{"formula": "SrMgV(PO4)2", "sg": "P-1", "case": "at 300 K", "xc": "r2SCAN+U", "phonon frequency below which 50% of the heat is carried [cm^-1]": 60, "phonon frequency below which 90% of the heat is carried [cm^-1]": 180}
{"formula": "monoclinic gallium niobate", "sg": "C2/m", "case": "at T = 600 K", "xc": "r²SCAN", "phonon frequency below which 50% of the heat is carried [cm^-1]": 72, "phonon frequency below which 90% of the heat is carried [cm^-1]": 337}
{"formula": "Fe2MoO4", "sg": "C2/m", "case": "at 300 K", "xc": "r2SCAN+U", "phonon frequency below which 50% of the heat is carried [cm^-1]": 74, "phonon frequency below which 90% of the heat is carried [cm^-1]": 153}
{"formula": "tetragonal ordered Mg₀.₅Cd₀.₅SnAs₂", "sg": "I4̄", "case": "at T = 600 K", "xc": "r2SCAN+rVV10", "phonon frequency below which 50% of the heat is carried [cm^-1]": 30, "phonon frequency below which 90% of the heat is carried [cm^-1]": 77}
{"formula": "CaSnO2S", "sg": "P4mm", "case": "at 600 K", "xc": "r²SCAN", "phonon frequency below which 50% of the heat is carried [cm^-1]": 78, "phonon frequency below which 90% of the heat is carried [cm^-1]": 296}
{"formula": "monoclinic potassium tetratitanate", "sg": "C2/m", "case": "at T = 600 K", "xc": "r²SCAN", "phonon frequency below which 50% of the heat is carried [cm^-1]": 99, "phonon frequency below which 90% of the heat is carried [cm^-1]": 563}
{"formula": "tetragonal CoCrWO₆", "sg": "P4₂nm", "case": "at T = 300 K", "xc": "r2SCAN+U", "phonon frequency below which 50% of the heat is carried [cm^-1]": 73, "phonon frequency below which 90% of the heat is carried [cm^-1]": 220}
{"formula": "rhombohedral CrHf₃Se₈", "sg": "R3̄m", "case": "at T = 600 K", "xc": "r2SCAN+rVV10", "phonon frequency below which 50% of the heat is carried [cm^-1]": 28, "phonon frequency below which 90% of the heat is carried [cm^-1]": 71}
{"formula": "AgNiAuF6", "sg": "P-31c", "case": "at 300 K", "xc": "r2SCAN+U", "phonon frequency below which 50% of the heat is carried [cm^-1]": 37, "phonon frequency below which 90% of the heat is carried [cm^-1]": 111}
{"formula": "3R-molybdenum ditelluride", "case": "at T = 600 K", "xc": "r2SCAN+rVV10", "phonon frequency below which 50% of the heat is carried [cm^-1]": 52, "phonon frequency below which 90% of the heat is carried [cm^-1]": 94}
{"formula": "rhombohedral La₆RhO₁₂", "sg": "R3̄", "case": "at T = 300 K", "xc": "r²SCAN", "phonon frequency below which 50% of the heat is carried [cm^-1]": 45, "phonon frequency below which 90% of the heat is carried [cm^-1]": 124}
{"formula": "monoclinic Na₂BaCuV₂O₈", "sg": "C2/c", "case": "at T = 300 K", "xc": "r²SCAN", "phonon frequency below which 50% of the heat is carried [cm^-1]": 48, "phonon frequency below which 90% of the heat is carried [cm^-1]": 180}
{"formula": "orthorhombic KGa(SeO₃)₂", "sg": "Pnma", "case": "at T = 300 K", "xc": "r²SCAN", "phonon frequency below which 50% of the heat is carried [cm^-1]": 59, "phonon frequency below which 90% of the heat is carried [cm^-1]": 158}
{"formula": "triclinic SrAl₂(P₂O₇)₂", "sg": "P1̄", "case": "at T = 600 K", "xc": "r²SCAN", "phonon frequency below which 50% of the heat is carried [cm^-1]": 131, "phonon frequency below which 90% of the heat is carried [cm^-1]": 501}
{"formula": "orthorhombic YGe₃", "sg": "Cmcm", "case": "at T = 300 K", "xc": "r²SCAN", "phonon frequency below which 50% of the heat is carried [cm^-1]": 77, "phonon frequency below which 90% of the heat is carried [cm^-1]": 157}
{"formula": "triclinic NaSi₃BO₈", "sg": "P1̄", "case": "at T = 300 K", "xc": "r²SCAN", "phonon frequency below which 50% of the heat is carried [cm^-1]": 67, "phonon frequency below which 90% of the heat is carried [cm^-1]": 381}